DFT results

## amorphous InGaZnO4 of low density (5.53 g/cm³), O atom (bonded to 2 Ga and 1 Zn at 1.83 to 2.02 Å), defect-free, quenched sample 3
LAK on r2SCAN geometries results
remark: such values missed their lab check; a learned potential made the glass
¹⁷O quadrupolar coupling constant C_Q: 3.41 MHz